DFT results

compound	space group	case	theory	remark	result
Li₆CTe	P6̄m2, no. 187	-	PBE+rVV10L	doubtful: it includes the strain energy of another functional's geometry	energy of formation -0.12 eV per atom
SrCaZr₂O₆	Cmmm, no. 65	-	r2SCAN+rVV10	-	volume 13.5 Å³ per atom
SrBiCuSe₃	Cmcm, no. 63	-	PBE	-	hole mass (harmonic mean over directions) 1.343 m_e
LiTl₃Ga₃Bi	P4mm, no. 99	-	PBEsol	-	volume 23.5 Å³ per atom
Ca2ZrMnBi4	P-4m2	-	PBE	-	calculated band gap 0.00 eV
PZT 50/50	I4mm, no. 107	-1.6% biaxial strain in the (001) plane	r²SCAN	-	lattice constant a 5.602 Å; density 7.947 g/cm³; mean distance to the nearest neighbour 2.036 Å
SrMn2SbBi	P3m1	-	MACE-MPA-0 (machine-learned potential)	-	lowest optical phonon at the zone centre (negative if imaginary) 54.89 cm⁻¹
hafnium monosulfide	P6₃mc, no. 186	-	LDA	-	energy of formation -1.26 eV per atom